Computed values

Mg₃Gd₂Si₃O₁₂ in I4₁/acd, No. 142 by HSE → calculated minimum direct energy gap 5.88 eV
HgK₂As₆O₁₅ in P3, No. 143 by HSE → calculated minimum direct energy gap 3.27 eV
Sn₂Ca₅As₆ in Pbam, No. 55 by HSE → calculated minimum direct energy gap 0.90 eV, calculated SOC-corrected band gap 0.80 eV
Al₂Ba₃As₄ in Pnma, No. 62 by HSE → calculated minimum direct energy gap 1.75 eV, calculated SOC-corrected band gap 1.68 eV